Computed values

compound, symmetry, system, functional, net spin within the atom's Voronoi cell [electrons], s-orbital spin population in the atom's PAW sphere [electrons], p-orbital spin population in the atom's PAW sphere [electrons], atomic d spin population ρd (PAW sphere) [electrons]
monoclinic HfO2, P21/c, "Si on Hf's site next to interstitial Cu, charge +2, spin 1/2, about C1 symmetry, nucleus: Cu with 5 O at 1.91 to 2.24 Å, 1 Si at 2.52 Å and 1 Hf at 2.74 Å, part of the defect and with the most spin", HSE, 0.677, 0.002, -0.005, 0.694